Simulation summary

Os4Li3Si3 (C2/m) by PET-MAD-S 1.6 (machine-learned potential) (remark: without LO-TO splitting) => highest-frequency Γ mode without LO–TO splitting 567 cm-1
fluorite-type CoSi₂ by r²SCAN (remark: without LO-TO splitting) => highest-frequency Γ mode without LO–TO splitting 351 cm-1